Computed values

Crystal, Symmetry, Case, Functional, Remark, Result
amorphous In-Ga oxide (In:Ga = 1:1), -, "Ga atom (bonded to 4 O; to 5 O without the defect; 2.27 Å from the defect) at an O vacancy holding one H (charge -1; as H on metal; the missing O was bonded to 2 In and 2 Ga; nearest metals Ga at 1.9 Å, In at 2.1 Å, In at 2.2 Å, Ga at 2.3 Å and Ga at 3.6 Å)", r2SCAN, "not checked against measurements; a learned potential made the glass; metals trap two of the electrons, and in HSE06 such forms are almost never as stable as charge +1; without the cell's charged background, about 0.2 eV higher per unit of positive charge; with the core hole its sign may differ", initial-state Ga 1s binding-energy shift (relative to its element's mean in the defect-free film) 0.31 eV; initial-state Ga 1s binding-energy shift (relative to the same atom without the defect) 0.16 eV
diamond-cubic germanium, -, "substitutional gold impurity (Au(Ge)), at the measured lattice, charge 0, spin 1/2, about Cs symmetry, nucleus: Au with 4 Ge at 2.42 to 2.48 Å, part of the defect, 2.48 Å from the atom with the most spin", PBEsol on HSE06 geometries, sensitive to the k-mesh, net spin on the atom (in its Voronoi cell) 0.114 electrons
one F atom on suspended 1H-MoS2 monolayer with a closest-spaced top–bottom pair of S vacancies, -, -, RPBE-D3(0) on r²SCAN+rVV10 geometries, "r2SCAN+rVV10 missed the one such barrier measured; bonds of the sheet break open; partly strain, at r2SCAN+rVV10's lattice constant", energy relative to the free atom (at the transition state for passing through) -1.79 eV; energy relative to ½ F2 (at the transition state for passing through) -0.81 eV; energy relative to an adatom on the pristine sheet (at the transition state for passing through) -0.35 eV
amorphous In-Ga-Zn oxide (In:Ga:Zn = 1:2:1), -, "O atom (bonded to 1 In, 1 Ga and 1 Zn; 2.78 Å from the defect) at an O vacancy with one H 2.3 Å away (charge -1; as H on metal; the missing O was bonded to 1 In, 2 Ga and 1 Zn; the metals nearest to the vacant site are Ga at 1.6 Å, In at 1.7 Å, Ga at 2.5 Å, Zn at 2.6 Å and In at 3.7 Å)", HSE06 on r²SCAN geometries, "such values missed their lab check; a learned potential made the glass; metals trap two of the electrons, and in HSE06 such forms are almost never as stable as charge +1", quadrupole coupling C_Q of ¹⁷O 4.31 MHz
β-gallium sesquioxide, #12, "strontium incorporated on the gallium sublattice (Sr(Ga)), Ga site in a shell of 6 O, mean radius 2.00 Å, charge states +2 and +1 with net moments of 1 μB and 2 μB respectively", HSE06, "the same atoms are lower as another defect; the spin is unsure; may be a broken-symmetry spin state; the carrier changes its orbital on the way; the host also self-traps holes; such barriers missed their lab check, and real ones can be far lower", classical capture barrier from the configuration-coordinate curves (hole capture at charge +1) 0.13 eV
zincite (zinc monoxide), -, "aluminum-magnesium pair (Al(Zn)–Mg(Zn)), charge +1, Cs symmetry, local vibrational mode: the 3rd highest of 9", r2SCAN, "its lab check passed, but had no case like this", harmonic wavenumber 686 cm-1; harmonic wavenumber (¹⁸O in place of ¹⁶O at an O 1.79 Å from the defect's Al) 676 cm-1
"one S atom on free-standing monolayer 1H-WS2 with two S vacancies, one in each face and as close as they can be", -, -, RPBE-D3(0) on r²SCAN+rVV10 geometries, barely checked against measurements, "binding energy (at its deepest site, against the free atom, positive if bound) 5.56 eV; energy relative to an adatom on the pristine sheet (at its deepest site) -3.70 eV"
the reaction CH3CC* → CH2CC* + H* on Al/Ru-terminated RuAl(110), -, -, harmonic transition-state theory on r²SCAN+rVV10//rev-vdW-DF2, the same calculation in rev-vdW-DF2 missed its lab check on barriers; the slab's lower magnetic state isn't used, "log10 of the forward rate constant in s⁻¹ (200 °C) 6.9; log10 of the forward rate constant in s⁻¹ (300 °C) 8.0; log10 of the forward rate constant in s⁻¹ (400 °C) 8.8; log10 of the backward rate constant in s⁻¹ (300 °C, per site at unit coverages) 7.2"
cubic beryllium selenide, #216, "cleavage along the (111) plane, cleavage between adjacent Be and Se planes spaced 2.24 Å apart", r2SCAN, may depend on the slab's thickness, "largest atomic magnetic moment (rigidly separated, far apart) 0.12 μB"
reaction AlCpI* → AlI* + (Cp)* on Al/Co-terminated CoAl(110), -, -, harmonic transition-state theory on r²SCAN+rVV10//rev-vdW-DF2, "the same calculation in rev-vdW-DF2 missed its lab check on barriers; an adsorbate's ring lies on the surface, and has nearly left its metal; the energy of spin polarization is rev-vdW-DF2's; the program warned about an electronic state; the slab's lower magnetic state isn't used", log10 of the forward rate constant in s⁻¹ (200 °C) 6.5; log10 of the forward rate constant in s⁻¹ (300 °C) 7.7; log10 of the forward rate constant in s⁻¹ (400 °C) 8.5
amorphous ternary oxide containing gallium and zinc in a mole ratio of 1 to 5, -, "O atom (bonded to 1 Ga and 3 Zn; 3.14 Å from the defect) at interstitial H (charge -1; as a hydroxyl; nearest metals Ga at 2.4 Å, Zn at 2.4 Å, Zn at 2.8 Å, Zn at 3.0 Å and Zn at 3.1 Å)", r2SCAN, "not checked against measurements; a learned potential made the glass; metals trap two of the electrons, and in HSE06 such forms are almost never as stable as charge +1; includes a lasting rearrangement of the glass; without the cell's charged background, about 0.2 eV higher per unit of positive charge; with the core hole its sign may differ", initial-state O 1s binding-energy shift (relative to its element's mean in the defect-free film) 0.51 eV; initial-state O 1s binding-energy shift (relative to the same atom without the defect) -0.05 eV
second intermediate in the aqueous cleavage of the Si-O bond of Si(CH3)2-O in the ring Si(CH3)2O(SiH2O) (a cluster model of a low-k organosilicate) by HF with H3O⁺, -, "3 further explicit waters, etchant at 1 mol/L, its parts already together, associative path; at this point: adduct", B3LYP-D4/C-PCM, -, Si-O distance (bond to the leaving group) 1.844 Å; Si-F distance (new bond) 1.780 Å; angle between the new bond and the bond to the leaving group 83 degrees
amorphous In-Ga-Zn oxide (In:Ga:Zn = 5:1:6), -, "In atom (bonded to 5 O; 2.63 Å from the defect) at an O vacancy with one H 2.1 Å away (charge -1; as H on metal; the missing O was bonded to 2 In and 2 Zn; the metals nearest to the vacant site are In at 1.4 Å, Zn at 2.2 Å, Zn at 2.6 Å, Zn at 2.7 Å and In at 2.7 Å)", r2SCAN, "not checked against measurements; a learned potential made the glass; the structure isn't a minimum in HSE06; it may ionize in a larger cell; metals trap two of the electrons, and in HSE06 such forms are almost never as stable as charge +1; without the cell's charged background, about 0.2 eV higher per unit of positive charge; with the core hole its sign may differ", initial-state In 1s binding-energy shift (relative to its element's mean in the defect-free film) 0.12 eV; initial-state In 1s binding-energy shift (relative to the same atom without the defect) 0.16 eV
Ce-doped α-Ga2O3 (R-3c) with 3.12% of the Ga sites substituted (1.3×10²¹ cm⁻³), -, "non-SOC calculation, ordered array of neutral impurities, host at its undoped r2SCAN lattice constants", r2SCAN, "not checked against measurements; dopant states pin the Fermi level, so the carrier count is an estimate; the valence band edge is ill-defined", mean energy of the second-lowest minority-spin Ce f level in the conduction band (above the valence band edge) 6.71 eV; bottom of the second-lowest minority-spin Ce f level in the conduction band (above the valence band edge) 6.5 eV; top of the second-lowest minority-spin Ce f level in the conduction band (above the valence band edge) 6.88 eV; filling of the second-lowest minority-spin Ce f level in the conduction band 0.0 %; share on Ce of the second-lowest minority-spin Ce f level in the conduction band 62 %
an O vacancy with 2 N in place of 2 O beside it near the interface of amorphous SiO2 on amorphous InGaZnO4, -, 6.4 Å into the amorphous InGaZnO4 from interface 1, HSE06, one site in one model; a metastable level; the glass itself may hold the carrier; a nearby site is lower; a lower state of another sort isn't counted; the defect moves or rebonds away from this site; includes a wider rearrangement of the stack; this method missed its lab check, transition level above valence band of amorphous InGaZnO4 (+2/+1) 1.85 eV
amorphous indium gallium zinc oxide with an atomic ratio of In:Ga:Zn = 1:4:1, -, "O atom (neighbours Ga at 1.86 Å (which has 4 O), Ga at 1.94 Å (5 O), Zn at 2.05 Å (4 O), Zn at 2.17 Å (4 O); 2.48 Å from the defect) at an O vacancy holding one H (charge -1; as H on metal; the missing O was bonded to 3 Ga and 1 Zn; nearest metals Ga at 1.5 Å, Ga at 1.8 Å, Zn at 2.2 Å, Ga at 2.4 Å and Zn at 3.4 Å)", LAK on r²SCAN geometries, "such values missed their lab check; a learned potential made the glass; it may ionize in a larger cell; metals trap two of the electrons, and in HSE06 such forms are almost never as stable as charge +1", quadrupole coupling C_Q of ¹⁷O -3.01 MHz; field-gradient asymmetry η 0.43
the reaction SiH2Cl2* → SiH2Cl* + Cl* on Si-terminated NiSi2(111) precovered with 15.6 Ni per nm², -, 1.15 nm² cell, rev-vdW-DF2, not checked against measurements; an adsorbed state may be short-lived; it may split as it lands, reaction energy (each species adsorbed separately) -0.14 eV
Ir(MeCp)(chd) adsorbed on Ir(211) precovered with 7.7 O per nm², -, "1.82 nm² cell, chd: 1,3-cyclohexadiene", optB88-vdW//rev-vdW-DF2, "the same calculation in rev-vdW-DF2 missed its lab check on clean surfaces; an adsorbate's ring lies on the surface, and has nearly left its metal; an adsorbed state may be short-lived", adsorption energy (negative if bound) -2.35 eV
"p(2×2)-reconstructed Si(100) slab (initially adsorbate-free, tilted dimers) with Br added at a surface density of 5.1 nm⁻²", -, "recoil ejection of SiBr from the surface, 1.18 nm² cell, 0 K, one simulation of a 17.2 eV kick along the outward normal to the whole SiBr unit, which is anchored by 3 Si-Si bonds and whose Si sits 2.10 Å below the top atom", r²SCAN molecular dynamics, -, rise of the SiBr (at 77.57 fs) 3.56 Å; rise of the SiBr (at 90.94 fs) 4.08 Å; rise of the SiBr (at 102.69 fs) 4.53 Å
bare β-Si3N4(0001), -, "Si atom (in C4H9Si; bonded to 4 C) of reacted SiMe4 (split into C4H9Si (on Si) and 3 × H (on N)), coverage 0.67 per nm²", PBEsol ΔSCF on r²SCAN+rVV10 geometries, "not checked against measurements; the surface is metastable, as it has a lower form; other products may be lower", core-level Si 2p3/2 binding-energy shift (relative to Si bonded to 4 C in gaseous SiMe4) 0.49 eV
tausonite (strontium titanium trioxide), -, "niobium incorporated on the strontium sublattice (Nb(Sr)), using elemental reference phases for the atomic chemical potentials", r²SCAN with HSE06 band edges, not checked against measurements, formation energy with Fermi level in mid gap 0.09 eV; most stable charge with Fermi level in mid gap 3 e
ZB gallium monoarsenide, -, "gallium-gallium pair (Ga(As)–Ga(As)), charge -1, spin 1/2, about C1 symmetry, nucleus: As with 4 Ga at 2.44 to 2.47 Å, 3.93 Å from the atom with the most spin", DD-PBE0 on HSE06 geometries, sensitive to the k-mesh, quadrupole coupling eQVzz/h of ⁷⁵As -40.0 MHz; net spin on the atom (in its Voronoi cell) 0.067 electrons
rutile titanium(IV) oxide, #136, "iridium incorporated on the titanium sublattice (Ir(Ti)), charge +3, spin 1, about D2h symmetry, nucleus: Ir with 6 O at 1.88 to 1.89 Å, part of the defect and with the most spin", DD-PBE0 on HSE06 geometries, "transition-metal guests' couplings missed their lab check; the ground state is unsure; much of the isotropic part may be the PAW potential's error; the PAW potential made test molecules' isotropic parts too large; the orbital term is left out, and may be large; the isotropic part lacks core polarization", isotropic ¹⁹³Ir hyperfine coupling a -66.7 MHz
tetragonal hafnium(IV) silicate, #141, "nickel incorporated on the hafnium sublattice (Ni(Hf)), total magnetic moment 3 μB for q = +1 and 2 μB for q = 0", HSE06, "such barriers missed their lab check, and real ones can be far lower", classical capture barrier from the configuration-coordinate curves (hole capture at charge 0) 0.00 eV; Marcus capture barrier (hole capture at charge 0) 0.00 eV
amorphous Al2O3 film on amorphous SiO2, -, O atom (bonded to 1 Si at 1.69 Å and 2 Al at 1.87 to 1.88 Å; 2.8 Å from the defect's centre; 0.1 Å into the amorphous SiO2 from the interface) at an O vacancy with added 2 H (charge +2; 1.8 Å into the amorphous Al2O3 from the interface) in a stack, r²SCAN ΔSCF on HSE06 geometries, atoms' shifts narrowly missed their lab check; one small model of the interface; includes a wider rearrangement of the stack; includes this model's interface dipole, core-level O 1s binding-energy shift (relative to the mean line inside the amorphous Al2O3 without the defect) 2.01 eV
the aqueous cleavage of the Zr-O bond of Zr(OSiH3)2(OH)-OSiH3 (a cluster model of a silicate of Zr) by water, -, "3 further explicit waters, in pure water, hydrolysis", LC-ωPBE-D3(BJ)/SMD//B3LYP-D4, "this method missed its lab check; the metal has fewer neighbors than in many solids, so may react far more easily than its film; the metal may hold too few waters; ωB97M-V's barriers on metals are below measured ones; forms with a further bridge, which can be much lower, were left out", "Gibbs energy barrier at 25 °C (largest rise from the reactants or any minimum reached first) 47.6 kJ/mol; log10 of the Eyring rate per bond in s⁻¹ (25 °C, in pure water) 4.5"
amorphous Ta50Si20N30 with one added Bi atom, -, "relaxation started from the biggest holes in the network, averaged over sites", RPBE on r²SCAN geometries, "not checked against measurements; a learned potential made the glass; an estimate, as the glass settled further at some sites", solution energy (against bulk Bi) 2.22 eV
HCOOH* dissociation to CHOH* and O* on the Mo(110) surface at a Cp precoverage of 2.3 nm⁻², -, surface cell area 1.75 nm², harmonic transition-state theory on RPBE//rev-vdW-DF2, "the barrier may be too high, as the path starts above the reactants' lowest state", log10 of the forward rate constant in s⁻¹ (200 °C) 9.5; log10 of the forward rate constant in s⁻¹ (300 °C) 10.1; log10 of the forward rate constant in s⁻¹ (400 °C) 10.6
the gas-phase abstraction Pt(MeCp)(CH3)3 + O → Pt(MeCp)(CH2)(CH3)2 + OH, -, -, transition-state theory with Eckart tunneling on ωB97M-V//ωB97X-D3(BJ), not checked against measurements, "log10 of the reaction probability per collision (100 °C, high-pressure limit) -3.4; log10 of the reaction probability per collision (200 °C, high-pressure limit) -3.4; log10 of the reaction probability per collision (300 °C, high-pressure limit) -3.3; log10 of the reaction probability per collision (400 °C, high-pressure limit) -3.3"
orthorhombic titanium monosilicide, #62, "indium incorporated on the silicon sublattice (In(Si)), chemical potentials bounded by the elemental phases or spontaneous vacancy formation, competing compounds not considered", RPBE on r²SCAN geometries, not checked against measurements, "solution energy (Ti-rich, In from bulk In) 0.88 eV; solution energy (Si-rich, In from bulk In) 2.36 eV"
Nb(CH2)(CH3)2Cl2–H bond-breaking step Nb(CH3)3Cl2* → Nb(CH2)(CH3)2Cl2* + H* on Si-terminated NbSi2(10-12) with 6.5 CH3 nm⁻² preadsorbed, -, surface cell area 1.53 nm², RPBE//rev-vdW-DF2, "the barrier may be far too high, as the path may not begin at the reactant's lowest pose; the saddle has no imaginary mode on a rigid slab; the surface itself rearranges; the layer rearranges into a higher form than its reference, and a lower one may exist; may include a further rebuilding of the surface; it binds differently on the clean surface", "energy of the transition state less that on the clean surface, both relative to the gas 2.58 eV"
reactant complex of the gas-phase abstraction Ir(EtCp)(CO)2 + CH3 → Ir(cyclo[C(CHCH3)CHCHCHCH])(CO)2 + CH4, -, doublet state, r²SCAN-D4//ωB97X-D3(BJ), not checked against measurements, enthalpy at 298 K relative to the separated reactants -4.0 kJ/mol